a shorted capacitor of polar (Pca21) Hf0.5Zr0.5O2 (001) between RuAl(110) electrodes, 8 cation planes thick, ordered alloy, CsCl-type RuAl strained to fit the film, abrupt single-domain model, polarization counted from cubic fluorite, with 1/2 F added for each outermost cation at its top interface, polarized away from the top interface, planes counted from the interface that the polarization points away from by r2SCAN+rVV10 (remark: not checked against measurements) -> density of states at the Fermi level in cation plane 7 0.0044 per eV per cation, density of states at the Fermi level in cation plane 8 0.080 per eV per cation
Al(111)/w-Al0.67Sc0.33N(0001)/Al(111) capacitor in short circuit, 8 cation planes thick, ordered alloy with zigzag chains of the rarer cation, fcc Al strained to fit the film, abrupt single-domain model, polarized from bottom to top, with one N moved from the film's outermost layer into the electrode at the top interface, one per 55 Å², neutral cell, planes counted from the interface that the polarization points away from by r2SCAN+rVV10 (remark: not checked against measurements; an electrode reconstructed) -> density of states at the Fermi level in cation plane 7 0.013 per eV per cation, density of states at the Fermi level in cation plane 8 0.087 per eV per cation
Pt(111)/w-Al0.67Sc0.33N(0001)/Pt(111) capacitor in short circuit, 8 cation planes thick, ordered alloy with zigzag chains of the rarer cation, fcc Pt strained to fit the film, abrupt single-domain model, with Ru in place of the metal of the electrode's first plane at its top interface, polarized away from the top interface, planes counted from the interface that the polarization points away from by r2SCAN+rVV10 (remark: not checked against measurements; an electrode reconstructed) -> density of states at the Fermi level in cation plane 7 0.0077 per eV per cation, density of states at the Fermi level in cation plane 8 0.015 per eV per cation
zero-bias junction of w-Al0.67Sc0.33N(0001) with Ru-terminated RuAl(001) on both sides, 8 cation planes thick, ordered alloy with zigzag chains of the rarer cation, CsCl-type RuAl strained to fit the film, abrupt single-domain model, polarized from bottom to top, with one N moved from the film's outermost layer into the electrode at the top interface, one per 83 Å², neutral cell, planes counted from the interface that the polarization points away from by r2SCAN+rVV10 (remark: not checked against measurements; the electrode is strained by up to 5.5%) -> density of states at the Fermi level in cation plane 7 0.0088 per eV per cation, density of states at the Fermi level in cation plane 8 0.034 per eV per cation
a shorted capacitor of polar (Pca21) HfO2 (001) between Ti-ended TiN(111) electrodes, 8 cation planes thick, rock-salt TiN strained to fit the film, abrupt single-domain model, polarization counted from cubic fluorite, with 1/2 O removed and 1/2 N added for each outermost cation at its top interface, polarized away from the top interface, planes counted from the interface that the polarization points away from by r2SCAN+rVV10 (remark: not checked against measurements) -> density of states at the Fermi level in cation plane 7 0.017 per eV per cation, density of states at the Fermi level in cation plane 8 0.30 per eV per cation
W(110)/w-Al0.67Sc0.33N(0001)/W(110) capacitor in short circuit, 8 cation planes thick, ordered alloy with zigzag chains of the rarer cation, bcc W strained to fit the film, abrupt single-domain model, with 1/3 N removed for each outermost cation at its top interface, polarized toward the top interface, planes counted from the interface that the polarization points away from by r2SCAN+rVV10 (remark: not checked against measurements) -> density of states at the Fermi level in cation plane 7 0.024 per eV per cation, density of states at the Fermi level in cation plane 8 0.090 per eV per cation
ferroelectric o-phase (Pca21) Hf0.5Zr0.5O2 (001) layer between two grounded V-terminated VN (111) contacts, 8 cation planes thick, ordered alloy, rock-salt VN strained to fit the film, abrupt single-domain model, polarization counted from cubic fluorite, polarized from bottom to top, with one O moved from the film's outermost layer into the electrode at the bottom interface, one per 79 Å², neutral cell, planes counted from the interface that the polarization points away from by r2SCAN+rVV10 (remark: not checked against measurements; an electrode reconstructed; the defect may be spread over several sites) -> density of states at the Fermi level in cation plane 7 0.0084 per eV per cation, density of states at the Fermi level in cation plane 8 0.15 per eV per cation
ferroelectric o-phase (Pca21) Hf0.5Zr0.5O2 (001) layer between two grounded Ta-terminated TaN (111) contacts, 8 cation planes thick, ordered alloy, rock-salt TaN strained to fit the film, abrupt single-domain model, polarization counted from cubic fluorite, polarized from bottom to top, with one O moved from the film's outermost layer into the electrode at the top interface, one per 79 Å², neutral cell, planes counted from the interface that the polarization points away from by r2SCAN+rVV10 (remark: not checked against measurements; an electrode reconstructed; the defect may be spread over several sites) -> density of states at the Fermi level in cation plane 7 0.0087 per eV per cation
a shorted capacitor of polar (Pca21) Hf0.5Zr0.5O2 (001) between Mo(110) electrodes, 8 cation planes thick, ordered alloy, bcc Mo strained to fit the film, abrupt single-domain model, polarization counted from cubic fluorite, with Mo in place of all the outermost cations and 1 O added for each outermost cation at its top interface, polarized toward the top interface, planes counted from the interface that the polarization points away from by r2SCAN+rVV10 (remark: not checked against measurements) -> density of states at the Fermi level in cation plane 7 0.024 per eV per cation, density of states at the Fermi level in cation plane 8 1.0 per eV per cation
zero-bias junction of w-Al0.67Sc0.33N(0001) with Ti-terminated TiN(111) on both sides, 8 cation planes thick, ordered alloy with zigzag chains of the rarer cation, rock-salt TiN strained to fit the film, single domain, with In in place of all the outermost cations at its top interface, polarized toward the top interface, planes counted from the interface that the polarization points away from by r2SCAN+rVV10 (remark: not checked against measurements; the electrode is strained by up to 5.6%; an interface reacted) -> density of states at the Fermi level in cation plane 7 0.037 per eV per cation, density of states at the Fermi level in cation plane 8 0.17 per eV per cation
a shorted capacitor of tetragonal (P4mm) PbTiO3 (001) between Pt(001) electrodes, 17 cation planes thick, ending in TiO2, fcc Pt strained to fit the film, abrupt single-domain model, with Al in place of all the outermost cations at its top interface, polarized toward the top interface, reached by spontaneous reversal from the opposite polarity, planes counted from the interface that the polarization points away from by r2SCAN+rVV10 (remark: not checked against measurements) -> density of states at the Fermi level in cation plane 7 3.2e-06 per eV per cation, density of states at the Fermi level in cation plane 8 1.3e-06 per eV per cation, density of states at the Fermi level in cation plane 9 5.8e-06 per eV per cation, density of states at the Fermi level in cation plane 10 1.1e-05 per eV per cation, density of states at the Fermi level in cation plane 11 0.00019 per eV per cation, density of states at the Fermi level in cation plane 12 9.7e-05 per eV per cation